Simulation summary

When the reaction COH* → OH* + C* on Mo/Si-terminated tetragonal MoSi2(110) is calculated with harmonic transition-state theory on rev-vdW-DF2 (remark: this method missed its lab check on barriers), the base-10 logarithm of the forward reaction rate constant in s⁻¹ at 200 °C is 4.0, the base-10 logarithm of the forward reaction rate constant in s⁻¹ at 300 °C is 5.5, the base-10 logarithm of the forward reaction rate constant in s⁻¹ at 400 °C is 6.6 and the log10 k$_{b}$ (s⁻¹ per site, unit coverages) at 300 °C is -0.7.

When the reaction SiN(C(CH3)(NCH(CH3)2))(CH(CH3)2)* → iPr-amd* + Si* on Co(0001) (iPr-amd: N,N'-diisopropylacetamidinate) is calculated with harmonic transition-state theory on optB88-vdW//rev-vdW-DF2 (remark: the same calculation in rev-vdW-DF2 missed its lab check on barriers; the barrier may be far too high, as the path may not begin at the reactant's lowest pose), the base-10 logarithm of the forward reaction rate constant in s⁻¹ at 200 °C is 6.9, the base-10 logarithm of the forward reaction rate constant in s⁻¹ at 300 °C is 7.8, the base-10 logarithm of the forward reaction rate constant in s⁻¹ at 400 °C is 8.5 and the log10 k$_{b}$ (s⁻¹ per site, unit coverages) at 300 °C is 8.8.

When CH$_{2}$CHCH* + O* → CHCHCH* + OH* on Rh(211) is calculated with harmonic transition-state theory on rev-vdW-DF2 (remark: this method missed its lab check on barriers), the common logarithm of the rate constant of the forward reaction in s⁻¹ per site, at 200 °C and unit coverages is 2.7, the common logarithm of the rate constant of the forward reaction in s⁻¹ per site, at 300 °C and unit coverages is 4.4, the common logarithm of the rate constant of the forward reaction in s⁻¹ per site, at 400 °C and unit coverages is 5.7 and the log10 k$_{b}$ (s⁻¹ per site, unit coverages) at 300 °C is 0.9.

We ran harmonic transition-state theory on r2SCAN+rVV10//rev-vdW-DF2 on the reaction CH3C(C)CHC(C)CH3* → CH3C(C)CH* + CH3CC* on Ru(0001) precovered with 2.0 CN per nm² (1.02 nm² cell) (remark: the same calculation in rev-vdW-DF2 missed its lab check on clean surfaces' barriers) and found that its base-10 logarithm of the forward reaction rate constant in s⁻¹ at 200 °C is -2.1, its base-10 logarithm of the forward reaction rate constant in s⁻¹ at 300 °C is 0.7, its base-10 logarithm of the forward reaction rate constant in s⁻¹ at 400 °C is 2.6 and its log10 k$_{b}$ (s⁻¹ per site, unit coverages) at 300 °C is 3.1.

We ran harmonic transition-state theory on r2SCAN+rVV10//rev-vdW-DF2 on the reaction Al(CH3CH(CH2)CH3)* + H* → Al* + CH3CH(CH3)CH3* on Al-terminated Al3Ta(110) (remark: the same calculation in rev-vdW-DF2 missed its lab check on barriers; a lower minimum lies just before the saddle) and found that its common logarithm of the rate constant of the forward reaction in s⁻¹ per site, at 200 °C and unit coverages is -2.0, its common logarithm of the rate constant of the forward reaction in s⁻¹ per site, at 300 °C and unit coverages is 0.6 and its common logarithm of the rate constant of the forward reaction in s⁻¹ per site, at 400 °C and unit coverages is 2.4.

We ran harmonic transition-state theory on r2SCAN+rVV10//rev-vdW-DF2 on the reaction C2H5* → CH3* + CH2* on Al/Ni-terminated NiAl(110) (remark: the same calculation in rev-vdW-DF2 missed its lab check on barriers) and found that its base-10 logarithm of the forward reaction rate constant in s⁻¹ at 200 °C is -0.5, its base-10 logarithm of the forward reaction rate constant in s⁻¹ at 300 °C is 1.7, its base-10 logarithm of the forward reaction rate constant in s⁻¹ at 400 °C is 3.3 and its log10 k$_{b}$ (s⁻¹ per site, unit coverages) at 300 °C is 5.0.

When MoO$_{2}$Cl$_{2}$* + H* → MoO$_{2}$Cl* + HCl* over Mo(110) at an H precoverage of 5.3 per nm² (1.12 nm² of surface per periodic cell) is calculated with harmonic transition-state theory on rev-vdW-DF2 (remark: this method missed its lab check on clean surfaces' barriers; it may split as it lands; only an estimate, as no saddle converged; may be too fast, as any rise to the separated fragments isn't counted), the common logarithm of the rate constant of the forward reaction in s⁻¹ per site, at 200 °C and unit coverages is -16.0, the common logarithm of the rate constant of the forward reaction in s⁻¹ per site, at 300 °C and unit coverages is -10.5 and the common logarithm of the rate constant of the forward reaction in s⁻¹ per site, at 400 °C and unit coverages is -6.6.

We ran harmonic transition-state theory on r2SCAN+rVV10//rev-vdW-DF2 on the reaction Si3H8* + I* → SiH3SiH2SiH2* + HI* on Si-terminated TiSi(210) (axes b < c < a) (remark: the same calculation in rev-vdW-DF2 missed its lab check on barriers; an adsorbate has partly split) and found that its common logarithm of the rate constant of the forward reaction in s⁻¹ per site, at 200 °C and unit coverages is 0.6, its common logarithm of the rate constant of the forward reaction in s⁻¹ per site, at 300 °C and unit coverages is 2.7, its common logarithm of the rate constant of the forward reaction in s⁻¹ per site, at 400 °C and unit coverages is 4.3 and its log10 k$_{b}$ (s⁻¹ per site, unit coverages) at 300 °C is 9.7.

We ran harmonic transition-state theory on RPBE//rev-vdW-DF2 on the reaction Mo(PF3)3* → Mo(PF3)2* + PF3* on Si-terminated Mo3Si(110) and found that its base-10 logarithm of the forward reaction rate constant in s⁻¹ at 200 °C is 2.0, its base-10 logarithm of the forward reaction rate constant in s⁻¹ at 300 °C is 4.1, its base-10 logarithm of the forward reaction rate constant in s⁻¹ at 400 °C is 5.6 and its log10 k$_{b}$ (s⁻¹ per site, unit coverages) at 300 °C is 2.6.

When Al(C$_{2}$H$_{5}$)Br_ad → Al(C$_{2}$H$_{5}$)_ad + Br_ad on Al-terminated γ-TiAl (110) is calculated with harmonic transition-state theory on optB88-vdW//rev-vdW-DF2 (remark: the same calculation in rev-vdW-DF2 missed its lab check on barriers), the base-10 logarithm of the forward reaction rate constant in s⁻¹ at 200 °C is 11.2, the base-10 logarithm of the forward reaction rate constant in s⁻¹ at 300 °C is 11.4, the base-10 logarithm of the forward reaction rate constant in s⁻¹ at 400 °C is 11.6 and the log10 k$_{b}$ (s⁻¹ per site, unit coverages) at 300 °C is 12.1.

When the reaction Co(CH3CH(CH2)CH3)(tmeda)Cl* + H* → Co(tmeda)Cl* + CH3CH(CH3)CH3* on Al/Co-terminated CoAl(110) (tmeda: tetramethylethylenediamine) is calculated with harmonic transition-state theory on optB88-vdW//rev-vdW-DF2 (remark: the same calculation in rev-vdW-DF2 missed its lab check on barriers; a bond is so stretched that an adsorbate may be little more than its pieces; the barrier may be far too high, as the path may not begin at the reactant's lowest pose; the path may not begin at the reactant's pose; further bonds break past the saddle), the common logarithm of the rate constant of the forward reaction in s⁻¹ per site, at 200 °C and unit coverages is 1.3, the common logarithm of the rate constant of the forward reaction in s⁻¹ per site, at 300 °C and unit coverages is 3.4 and the common logarithm of the rate constant of the forward reaction in s⁻¹ per site, at 400 °C and unit coverages is 4.8.

When the formation of SiH$_{2}$OC(CH$_{3}$)(CHC(CH$_{3}$)(O))* and H* from SiH$_{3}$OC(CH$_{3}$)(CHC(CH$_{3}$)(O))* on MnP-structured RhSi(011) terminated by Si atoms (axes chosen so that b < a < c) is calculated with harmonic transition-state theory on RPBE//rev-vdW-DF2 (remark: a lower, chelated state may have been missed; the saddle is mainly another motion than the bond's breaking), the base-10 logarithm of the forward reaction rate constant in s⁻¹ at 200 °C is 12.4, the base-10 logarithm of the forward reaction rate constant in s⁻¹ at 300 °C is 12.4 and the base-10 logarithm of the forward reaction rate constant in s⁻¹ at 400 °C is 12.5.